DFT results

At the harmonic transition-state theory on RPBE//rev-vdW-DF2 level, CCO* → CO* + C* on Ru(10-11) shows a log10 of the forward rate constant in s⁻¹ (200 °C) of 7.0, a log10 of the forward rate constant in s⁻¹ (300 °C) of 8.0, a log10 of the forward rate constant in s⁻¹ (400 °C) of 8.7 and a log10 of the backward rate constant in s⁻¹ (300 °C, per site at unit coverages) of 1.0.